Compound	Space group	System	Theory	Field gradient Vzz at S [10²¹ V/m²]	Asymmetry η of the gradient at S	Quadrupole coupling of ³³S [MHz]	Quadrupole resonance frequency of ³³S [MHz]
sodium scandium zirconium sulfide (NaScZrS₄)	P2₁/m, #11	element: S	r²SCAN	-1.22	0.80	2.04	1.12